Calculated properties

Compound; System; Method; Remark; Result
the reaction CH3CH2CH2* → CH3CHCH2* + H* on Al/Rh-terminated RhAl(110); -; harmonic transition-state theory on optB88-vdW//rev-vdW-DF2; the same calculation in rev-vdW-DF2 missed its lab check on barriers; "log10(k1/s⁻¹), forward step, T = 200 °C 7.2; log10(k1/s⁻¹), forward step, T = 300 °C 8.2; log10(k1/s⁻¹), forward step, T = 400 °C 8.9; log10 of the reverse rate coefficient in s⁻¹ per surface site at 300 °C, for unit coverages of the reacting species 4.3"
bare (0001)-oriented ruthenium surface; "surface Ru atom (bonded to 9 Ru, and to 2 C of the adsorbate; level with the adsorbate-free surface's top heavy atom) beside reacted PhSH (split into C6H5S (on Ru) and H (on Ru)), adsorbate coverage of 0.99 per nm²"; r2SCAN ΔSCF on r2SCAN+rVV10 geometries; "its lab check passed, but had no case like this; other products may be lower"; "Ru 3d5/2 BE (vs. EF, one-point calibration to experiment) 279.74 eV; Ru 3d5/2 chemical shift referenced to the substrate's own Ru 3d5/2 line -0.26 eV; Ru 3d5/2 BE shift from the substrate line (initial-state part only) -0.25 eV; final-state relaxation term in BE(Ru 3d5/2) − BE(substrate Ru 3d5/2) -0.01 eV"
gaseous B(NMe2)2; name: bis(dimethylamido)boron; ωB97M-V//ωB97X-D3(BJ); the ion is at best metastable; "B 2p contribution to the orbital occupied by the extra electron at the optimized anion geometry 49 %; B 2s contribution to the orbital occupied by the extra electron at the optimized anion geometry 25 %; C 2p contribution to the orbital occupied by the extra electron at the optimized anion geometry 6 %; N 2p contribution to the orbital occupied by the extra electron at the optimized anion geometry 5 %; added-electron orbital character not attributable to occupied free-atom shells (geometry-optimized anion) 8 %; root-mean-square (RMS) radius of the orbital occupied by the extra electron in the geometry-optimized anion 2.0 angstrom"
InGaZnO₄ in the amorphous state; "O atom (bonded to 2 Ga and 1 Zn; 3.01 Å from the defect) at an O vacancy (charge 0; the missing O was bonded to 2 Ga and 1 Zn; nearest metals Ga at 1.6 Å, Ga at 1.6 Å, Zn at 2.0 Å, Zn at 3.8 Å and In at 3.8 Å)"; LAK on r2SCAN geometries; "such values missed their lab check; a learned potential made the glass"; C_Q(¹⁷O) 3.87 MHz